formula; system; method; remark; result
aqueous cleavage of the Si-H bond of Si(OSiH3)3-H (a cluster model of silicon's native oxide) by water; 3 further explicit waters, in pure water, associative path; ωB97M-V/C-PCM//B3LYP-D4; this method missed its lab check; "ΔG‡(25 °C, largest rise from reactants or any earlier minimum) 117.7 kJ mol⁻¹; log₁₀(k_TST/s⁻¹) per bond (pure H₂O, 25 °C) -7.8"
Si-C cleavage by HF(aq) in Si(OH)3-CH2SiH3 (cluster model for SiC or SiCO); 1 further explicit water, etchant at 1 mol/L, dissociative path; ωB97M-V/SMD//B3LYP-D4; this method missed its lab check; "ΔG‡(25 °C, largest rise from reactants or any earlier minimum) 164.6 kJ mol⁻¹; log₁₀(k_TST/s⁻¹) per bond (25 °C, [etchant] = 1 M) -16.0; base-10 logarithm of the second-order rate constant per bond in L/(mol·s) from the Eyring equation at 25 °C and infinite dilution -16.0"
Ge–O bond cleavage in GeF3-OGe(OH)3 (a cluster model of GeO2) by H2O2 in aqueous solution with the reagent's O–O bond left intact; 3 further explicit waters, etchant at 1 mol/L, an alternative to the lowest path found, associative path; ωB97M-V/SMD//B3LYP-D4; "this method missed its lab check; rough, as a constrained structure stands in for a saddle"; ΔG‡(25 °C, largest rise from reactants or any earlier minimum) 46.6 kJ mol⁻¹
Si–H bond scission by HF(aq) in the Si(SiH3)(SnH3)(OH)–H cluster model of SiGeSn; 3 further explicit waters, etchant at 1 mol/L, associative path; ωB97M-V/C-PCM//B3LYP-D4; this method missed its lab check; "ΔG‡(25 °C, largest rise from reactants or any earlier minimum) 74.4 kJ mol⁻¹; log₁₀(k_TST/s⁻¹) per bond (25 °C, [etchant] = 1 M) -0.2"
aqueous cleavage of the Si-Ge bond of SiH-Ge at a corner of a ten-atom cage cut from silicon and capped with H, as on a (111) face, with Si elsewhere (a cluster model of SiGe) by OH⁻; 3 further explicit waters, etchant at 1 mol/L, an alternative to the lowest path found, associative path; ωB97M-V/C-PCM//B3LYP-D4; "this method missed its lab check; rough, as a constrained structure stands in for a saddle; ωB97M-V's barriers for Ge and SiGe are far above those from measured etch rates"; ΔG‡(25 °C, largest rise from reactants or any earlier minimum) 53.8 kJ mol⁻¹
the aqueous cleavage of the Si-F bond of Si(OH)2F-F by acid hydrolysis with H3O⁺; 3 further explicit waters, etchant at 1 mol/L, an alternative to the lowest path found, associative path; r2SCAN-D4/SMD//B3LYP-D4; "this method missed its lab check; probably too high, as the hydronium must stay beside the bond"; ΔG‡(25 °C, largest rise from reactants or any earlier minimum) 81.1 kJ mol⁻¹
aqueous oxidation of the Si-H bond of Si(OSiH3)(SiH3)(OH)-H (a cluster model of silicon with oxygen) by peracetic acid; 3 further explicit waters, etchant at 1 mol/L, multistep oxidation; ωB97M-V/SMD//B3LYP-D4; this method missed its lab check; "ΔG‡(25 °C, largest rise from reactants or any earlier minimum) 96.3 kJ mol⁻¹; log₁₀(k_TST/s⁻¹) per bond (25 °C, [etchant] = 1 M) -4.1; base-10 logarithm of the second-order rate constant per bond in L/(mol·s) from the Eyring equation at 25 °C and infinite dilution -4.1"
aqueous cleavage of the Ge-Si bond of Ge(OSiH3)3-SiH3 (a cluster model of SiGe under its native oxide) by water; 3 further explicit waters, in pure water, direct path with no adduct; LC-ωPBE-D3(BJ)/SMD//B3LYP-D4; "this method missed its lab check; ωB97M-V's barriers for Ge and SiGe are far above those from measured etch rates"; "ΔG‡(25 °C, largest rise from reactants or any earlier minimum) 187.8 kJ mol⁻¹; log₁₀(k_TST/s⁻¹) per bond (pure H₂O, 25 °C) -20.1"
oxidation of the Si–Si bond in the silicon cluster model SiH(OH)2-SiH3 by HO2⁻ in aqueous solution; 3 further explicit waters, etchant at 1 mol/L, multistep oxidation; r2SCAN-D4/SMD//B3LYP-D4; this method missed its lab check; "ΔG‡(25 °C, largest rise from reactants or any earlier minimum) 29.1 kJ mol⁻¹; log₁₀(k_TST/s⁻¹) per bond (25 °C, [etchant] = 1 M) 7.7"
HF2⁻-mediated Ge–O bond scission in the SiGe model cluster GeH2(SiH3)-OH in water; 3 further explicit waters, etchant at 1 mol/L, an alternative to the lowest path found, associative path; DLPNO-CCSD(T)/CBS//B3LYP-D4 plus ωB97M-V/SMD solvation; "this method missed its lab check; rough, as a constrained structure stands in for a saddle"; ΔG‡(25 °C, largest rise from reactants or any earlier minimum) 69.9 kJ mol⁻¹
reaction of the SiO2 model cluster Si(OSiH3)F2-OSiH3 with OH⁻ and N(CH3)4⁺ in water that breaks the Si–O bond; 3 further explicit waters, etchant at 1 mol/L, its parts already together, associative path; r2SCAN-D4/SMD//B3LYP-D4; this method missed its lab check; "ΔG‡(25 °C, largest rise from reactants or any earlier minimum) 56.1 kJ mol⁻¹; log10 of the reaction rate per bond in 1/s from the Eyring equation at 25 °C with the preassociated etchant complex at 1 M 3.0"
the aqueous cleavage of the Si-O bond of SiF3-OSiH3 (a cluster model of SiO2) by HF with H3O⁺; 3 further explicit waters, etchant at 1 mol/L, its parts already together, associative path; ωB97M-V/SMD//B3LYP-D4; this method missed its lab check; "ΔG‡(25 °C, largest rise from reactants or any earlier minimum) 42.4 kJ mol⁻¹; log10 of the reaction rate per bond in 1/s from the Eyring equation at 25 °C with the preassociated etchant complex at 1 M 5.4"